{"compound": "orthorhombic ordered KCuS0.5Se0.5", "space_group": "Amm2, orthorhombic", "method": "MACE-MPA-0+D3(BJ) (machine-learned potential)", "bulk modulus B0 [GPa]": 22}
{"compound": "AgBO2", "space_group": "C2/c", "method": "HSE06+D3", "lowest optical-branch frequency at the BZ center (negative for an imaginary mode) [cm-1]": 77.91}